At the DFT (r2SCAN) level, HfZrMoRh (space group P4mm) (at 6 GPa) (remark: without LO-TO splitting) shows a highest-frequency Γ mode without LO–TO splitting of 226 cm-1.